Task: estimate the r2SCAN+rVV10 result for the reaction MoO2Br2 → MoO2Br* + Br* on a-TiO2 slab with 4.1 surface OH per nm² (1.46 nm² cell) (remark: one patch of a glass that a learned potential made).
Answer: r(Mo–O) for the bond formed, product structure 2.01 Å and r(Br–Ti) for the bond formed, product structure 2.50 Å

Q: What does r2SCAN+rVV10 give for the reaction O-H* + MoO2Cl2 → O-MoO2Cl* + HCl on silicon (100)-(2×1) surface in which every dimer carries one OH group and one hydrogen atom (OH always on the same side of the row) (1.18 nm² cell)?
A: The r(Mo–O) for the bond formed, product structure is 1.86 Å.

Q: What does r2SCAN+rVV10 give for the reaction MoCl5 → MoCl4* + Cl* on a-WO3 with 4.1 OH/nm² (W native oxide model) (1.46 nm² cell) (remark: one patch of a glass that a learned potential made)?
A: The r(Mo–O) for the bond formed, product structure is 1.74 Å and the r(Cl–W) for the bond formed, product structure is 2.37 Å.

Q: What does r2SCAN+rVV10 give for the reaction O-H* + Mo(NtBu)2(NMe2)2 → O-Mo(NtBu)2(NMe2)* + HNMe2 (Mo(NtBu)2(NMe2)2 = bis(tert-butylimido)bis(dimethylamido)molybdenum) on β-Si3N4(0001) with 6.0 OH and 6.0 NH per nm² (1.50 nm² cell) (remark: the slab has a lower form)?
A: The r(Mo–O) for the bond formed, product structure is 1.93 Å.